- β-Si₃N₄ (0001) surface without adsorbates, surface N atom (bonded to 2 Si, and to Al of the adsorbate; 0.4 Å below the adsorbate-free surface's top heavy atom; one of 3 alike) beside reacted AlMe2Cl (split into Al (on N), 2 × CH3 (on Si) and Cl (on Si)), θ = 0.67 nm⁻²: r2SCAN ΔSCF on r2SCAN+rVV10 geometries (remark: its lab check passed, but had no case like this; the surface is metastable, as it has a lower form; other products may be lower) N 1s core ionization energy (relative to the vacuum level of the surface with no adsorbate, calibrated using one experimental peak) 402.52 eV, N 1s binding energy shift relative to the substrate peak -0.12 eV, N 1s CLS in the initial-state approximation, relative to the substrate peak -0.06 eV, relaxation contribution to the N 1s chemical shift with respect to the substrate peak -0.06 eV
- hydroxylated α-Al2O3(0001), with 15.3 bridging OH per nm², N atom (in C6H18N3Zr; bonded to 2 C and Zr; one of 3 alike) of the adsorbed product of the step O-H* + Zr(NMe2)4 → O-Zr(NMe2)3* + HNMe2, coverage 0.73 per nm²: r2SCAN ΔSCF on r2SCAN+rVV10 geometries (remark: its lab check passed, but had no case like this; the product may have lower forms) N 1s core ionization energy (relative to the vacuum level of the surface with no adsorbate, calibrated using one experimental peak) 401.38 eV
- amorphous SiO2 with 4.1 OH per nm², N atom (in C2H6NSn; bonded to 2 C and Sn) of the adsorbed product of the step O-H* + (O)2Sn(NMe2)2* → (O)3Sn(NMe2)* + HNMe2 (earlier: Sn(NMe2)4 binds at O-H and loses NMe2 as HNMe2, then the grafted group loses NMe2 as HNMe2 to another O-H), coverage 0.69 per nm²: r2SCAN ΔSCF on r2SCAN+rVV10 geometries (remark: its lab check passed, but had no case like this; one small patch, and a learned potential made the glass; the surface is metastable, as it has a lower form; the product may have lower forms) N 1s core ionization energy (relative to the vacuum level of the surface with no adsorbate, calibrated using one experimental peak) 404.35 eV
- amorphous HfO2 between TiN(001) electrodes with 5.2 more O per nm², N atom (bonded to 1 Si at 1.74 Å and 3 Ti at 2.03 to 2.11 Å; bonded to the added Si; in the electrode's outer plane) at Si on Ti's site (0.9 Å outside the electrode's outer plane) in a stack: PBEsol ΔSCF on r2SCAN geometries (remark: atoms' shifts narrowly missed their lab check; one small model of the interface; the stack has a lower, rebuilt form; includes a wider rearrangement of the stack; atoms move off their sites) nitrogen 1s photoelectron binding energy E_b below the Fermi level, calibrated to one experimental reference line 396.36 eV, ΔBE of N 1s (reference: mean line inside the electrode, defect absent) -1.14 eV, initial-state component of the N 1s binding-energy shift, referenced to the average peak position inside the electrode in the defect-free structure -1.38 eV, final-state (FS) part of the nitrogen 1s photoemission shift from the average line inside the electrode before the defect is introduced 0.24 eV
- bare AlN (101̄0) substrate, surface N atom (bonded to 4 Al; 0.1 Å below the adsorbate-free surface's top heavy atom) beside reacted CF2 (split into CF (on Al and N) and F (on Al)), θ = 1.08 nm⁻²: HSE06 ΔSCF on r2SCAN+rVV10 geometries (remark: its lab check passed, but had no case like this; other products may be lower) N 1s core ionization energy (relative to the vacuum level of the surface with no adsorbate, calibrated using one experimental peak) 401.08 eV, N 1s binding energy shift relative to the substrate peak -0.04 eV
- bare RuAl (110) substrate, N atom (in C4H12N2Si; bonded to 2 C and Si) of reacted SiH2(NMe2)2 (split into C4H12N2Si (on Al and Ru) and 2 × H (on Ru)), θ = 1.00 nm⁻²: RPBE ΔSCF on r2SCAN+rVV10 geometries (remark: its lab check passed, but had no case like this; other products may be lower) binding energy of the N 1s photoemission line (zero at the Fermi level, calibrated using one measured line) 398.25 eV
- Si(100)-(2×1), with one OH and one H on each dimer, and every OH on the same side of the row, N atom (in C5H9N2, which has no bond to the surface; bonded to 3 C; one of 2 alike) of reacted 1,3-dimethylimidazol-2-ylidene (turned into C5H9N2 (with H from the slab, with no bond to the surface)), coverage 0.85 per nm²: PBEsol ΔSCF on r2SCAN+rVV10 geometries (remark: other products may be lower; less sure, as electrons probably drifted into a level that the hole pulls down) N 1s core ionization energy (relative to the vacuum level of the surface with no adsorbate, calibrated using one experimental peak) 406.83 eV
- clean (1̄11) face of HfO₂ in the monoclinic phase, N atom (bonded to 2 C and Hf; one of 2 alike) of intact adsorbed Hf(NEtMe)4, θ = 0.76 nm⁻²: PBEsol ΔSCF on r2SCAN+rVV10 geometries (remark: its lab check passed, but had no case like this) N 1s core ionization energy (relative to the vacuum level of the surface with no adsorbate, calibrated using one experimental peak) 402.45 eV
- Ru(0001) slab with an ordered (2×2) overlayer of O adatoms in threefold hcp positions (¼ monolayer), N atom (bonded to 2 C and Sn, and to Ru of the surface; one of 2 alike) of intact adsorbed Sn(NMe2)4, θ = 0.99 nm⁻²: RPBE ΔSCF on r2SCAN+rVV10 geometries (remark: its lab check passed, but had no case like this; at best metastable, as a reacted form is lower; a bond of the surface opens) binding energy of the N 1s photoemission line (zero at the Fermi level, calibrated using one measured line) 397.41 eV